{"formula": "Ti4Si5Ge3", "sg": "Cm", "xc": "r²SCAN", "remark": "doubtful: the average over energy may be far from the value at the Fermi level itself, and can even change the other way", "electronic DOS in a window of about ±0.4 eV centered on the Fermi energy [states/eV per atom]": 0.286}
{"formula": "TaTi2P", "sg": "Cmcm, No. 63", "xc": "r²SCAN", "electronic DOS in a window of about ±0.4 eV centered on the Fermi energy [states/eV per atom]": 0.649, "G_VRH [GPa]": 96.57, "VRH Young's modulus [GPa]": 246.1, "Poisson's ratio from the Hill-averaged bulk and shear moduli": 0.274, "longitudinal sound speed in the polycrystalline material [km/s]": 6.124, "polycrystalline transverse sound velocity [km/s]": 3.416}
{"formula": "FeZrHf2", "sg": "Cmc2_1, No. 36", "xc": "r²SCAN", "electronic DOS in a window of about ±0.4 eV centered on the Fermi energy [states/eV per atom]": 1.130, "enthalpy of mixing ΔH_mix from the Cmcm end members Zr3Fe and Hf3Fe [meV atom⁻¹]": 7.810}
{"formula": "Nb4Ta2As3P3", "sg": "Cm, No. 8", "xc": "MS-PBEl", "electronic DOS in a window of about ±0.4 eV centered on the Fermi energy [states/eV per atom]": 0.238}
{"formula": "Hf2Ti2CN3", "sg": "P4/mmm", "case": "neutral Hf-on-Ti antisite, 32-atom cell", "xc": "GGA-PBEsol", "electronic DOS in a window of about ±0.4 eV centered on the Fermi energy [states/eV per atom]": 0.342}
{"formula": "V11Ti2", "sg": "R-3m, No. 166", "xc": "GGA-PBEsol", "electronic DOS in a window of about ±0.4 eV centered on the Fermi energy [states/eV per atom]": 1.269}
{"formula": "Mg3ScZn8", "sg": "P3m1", "case": "neutral Mg vacancy (next to 4 Mg and 12 Zn), 36-atom cell", "xc": "r²SCAN", "electronic DOS in a window of about ±0.4 eV centered on the Fermi energy [states/eV per atom]": 0.344}
{"formula": "TaMo3Se8", "sg": "P-6m2", "case": "Br substituting for Se (site 4 of 4), 1 in 24", "xc": "r²SCAN+D3(BJ)", "electronic DOS in a window of about ±0.4 eV centered on the Fermi energy [states/eV per atom]": 0.361}
{"formula": "InAu2Sr", "sg": "R-3m, No. 166", "xc": "HISS", "electronic DOS in a window of about ±0.4 eV centered on the Fermi energy [states/eV per atom]": 0.371}
{"formula": "Ba2Pd3In", "sg": "R-3m", "case": "neutral In vacancy, 24-atom cell", "xc": "LDA", "electronic DOS in a window of about ±0.4 eV centered on the Fermi energy [states/eV per atom]": 0.489}
{"formula": "Sn2HfS2TeSe3", "sg": "Cm, No. 8", "xc": "rev-vdW-DF2", "electronic DOS in a window of about ±0.4 eV centered on the Fermi energy [states/eV per atom]": 0.242, "enthalpy of mixing ΔH_mix from the Cm end members HfSn2S2Se4 and HfSn2S2Te4 [meV atom⁻¹]": -3.037}
{"formula": "Rh7Ga", "sg": "Fm-3m", "case": "Al substituting for Ga, 1 in 4", "xc": "HSE06", "electronic DOS in a window of about ±0.4 eV centered on the Fermi energy [states/eV per atom]": 0.637}
{"formula": "Cu4KS3", "sg": "P4/mmm, No. 123", "xc": "HSE12s", "electronic DOS in a window of about ±0.4 eV centered on the Fermi energy [states/eV per atom]": 0.368}
{"formula": "NiCo3Ir4Zr4Hf4", "sg": "P-43m, No. 215", "xc": "r²SCAN", "remark": "not the ground state", "electronic DOS in a window of about ±0.4 eV centered on the Fermi energy [states/eV per atom]": 0.605, "DOS spin polarization near EF [%]": 17.41, "maximum site-projected spin moment [μB]": 1.717, "enthalpy of mixing ΔH_mix from the F-43m end members HfZrIrCo and HfZrIrNi [meV atom⁻¹]": 2.668}
{"formula": "SnZn5Ti2", "sg": "Pbam, No. 55", "xc": "LDA", "electronic DOS in a window of about ±0.4 eV centered on the Fermi energy [states/eV per atom]": 0.431}
{"formula": "AlMo4W2Ti", "sg": "R-3m, No. 166", "case": "iron incorporated on the molybdenum sublattice (next to 1 Al, 3 Ti and 4 W), sublattice concentration 1/16", "xc": "HSE06", "electronic DOS in a window of about ±0.4 eV centered on the Fermi energy [states/eV per atom]": 0.611}
{"formula": "MoW3TaN5", "sg": "P3m1, No. 156", "xc": "GAM", "electronic DOS in a window of about ±0.4 eV centered on the Fermi energy [states/eV per atom]": 0.475}
{"formula": "InIr2Zr", "sg": "P4/mmm, No. 123", "case": "neutral iridium antisite on the indium site, calculated in a cell of 32 atoms", "xc": "rev-vdW-DF2", "electronic DOS in a window of about ±0.4 eV centered on the Fermi energy [states/eV per atom]": 0.371}
{"formula": "Y2Pd4Ga3Ge", "sg": "P-4m2", "case": "neutral Pd-on-Ga antisite (4-fold site), 30-atom cell", "xc": "HSE06", "electronic DOS in a window of about ±0.4 eV centered on the Fermi energy [states/eV per atom]": 0.437}
{"formula": "La3Se2S", "sg": "P-3m1, No. 164", "case": "neutral selenium antisite on the sulfur site, calculated in a cell of 24 atoms", "xc": "vdW-DF3-opt2", "electronic DOS in a window of about ±0.4 eV centered on the Fermi energy [states/eV per atom]": 0.578}
{"formula": "Hf4C3O", "sg": "Cmmm, No. 65", "case": "nitrogen incorporated on the carbon sublattice (site 1 of 2), sublattice concentration 1/12", "xc": "r²SCAN", "electronic DOS in a window of about ±0.4 eV centered on the Fermi energy [states/eV per atom]": 0.218}
{"formula": "Rh2FeSe4", "sg": "P-1, No. 2", "case": "copper incorporated on the iron sublattice, sublattice concentration 1/4", "xc": "GGA-PBEsol", "electronic DOS in a window of about ±0.4 eV centered on the Fermi energy [states/eV per atom]": 0.578, "DOS spin polarization near EF [%]": -1.62, "net magnetic moment of the simulation cell (spin only) [μB]": 1.631, "maximum site-projected spin moment [μB]": 1.535}
{"formula": "SnAu3Rb", "sg": "R3m, No. 160", "xc": "TM", "electronic DOS in a window of about ±0.4 eV centered on the Fermi energy [states/eV per atom]": 0.221}
{"formula": "AlFe2B2 MAB phase", "case": "zinc incorporated on the aluminum sublattice, 20% Zn-doped", "xc": "LDA", "electronic DOS in a window of about ±0.4 eV centered on the Fermi energy [states/eV per atom]": 0.486, "DOS spin polarization near EF [%]": -7.24, "net magnetic moment of the simulation cell (spin only) [μB]": 12.65, "maximum site-projected spin moment [μB]": 1.320}
{"formula": "Ni2Si", "sg": "Pmmn, No. 59", "case": "neutral nickel antisite on the silicon site, calculated in a cell of 36 atoms", "xc": "HSE06", "electronic DOS in a window of about ±0.4 eV centered on the Fermi energy [states/eV per atom]": 0.387}
{"formula": "Ta2TiSi4Ge2", "sg": "P1, No. 1", "xc": "LDA", "electronic DOS in a window of about ±0.4 eV centered on the Fermi energy [states/eV per atom]": 0.281}
{"formula": "SnVS3Se", "sg": "Ima2, No. 46", "case": "chlorine incorporated on the selenium sublattice, 25% Cl-doped", "xc": "r²SCAN", "electronic DOS in a window of about ±0.4 eV centered on the Fermi energy [states/eV per atom]": 0.359, "DOS spin polarization near EF [%]": 77.44, "net magnetic moment of the simulation cell (spin only) [μB]": 4.998, "maximum site-projected spin moment [μB]": 1.499}
{"formula": "CuAg3Ba4", "sg": "Pmm2, No. 25", "case": "neutral silver antisite on the copper site, calculated in a cell of 32 atoms", "xc": "r²SCAN", "electronic DOS in a window of about ±0.4 eV centered on the Fermi energy [states/eV per atom]": 0.733}
{"formula": "InHf5", "sg": "P4/mmm, No. 123", "case": "scandium incorporated on the hafnium sublattice (site 3 of 3), sublattice concentration 1/20", "xc": "HSE06", "electronic DOS in a window of about ±0.4 eV centered on the Fermi energy [states/eV per atom]": 0.708}
{"formula": "In5AgLa", "sg": "P4/mmm, No. 123", "case": "neutral lanthanum antisite on the silver site, calculated in a cell of 28 atoms", "xc": "vdW-DF-cx", "electronic DOS in a window of about ±0.4 eV centered on the Fermi energy [states/eV per atom]": 0.511}
{"formula": "NiPt5Fe4", "sg": "P4/mmm, No. 123", "case": "manganese incorporated on the platinum sublattice (site 3 of 3), 20% Mn-doped", "xc": "HSEsol", "electronic DOS in a window of about ±0.4 eV centered on the Fermi energy [states/eV per atom]": 0.410, "DOS spin polarization near EF [%]": -48.82, "net magnetic moment of the simulation cell (spin only) [μB]": 19.39, "maximum site-projected spin moment [μB]": 3.872}
{"formula": "Ga3NiPt4Sr2", "sg": "P-4m2, No. 115", "xc": "HSE06", "electronic DOS in a window of about ±0.4 eV centered on the Fermi energy [states/eV per atom]": 0.366}